We ran hybrid DFT (HSE06) on a niobium-for-zirconium substitution neighboring the oxygen vacancy in monoclinic zirconium(IV) oxide and found that its total magnetization for charge state q = +3 is 0 μ_B, its total magnetization for charge state q = +2 is 1 μ_B, its total magnetization for charge state q = +1 is 0 μ_B, its total magnetization for charge state q = 0 is 1 μ_B, its total magnetization for charge state q = -1 is 2 μ_B and its total magnetization for charge state q = -2 is 1 μ_B.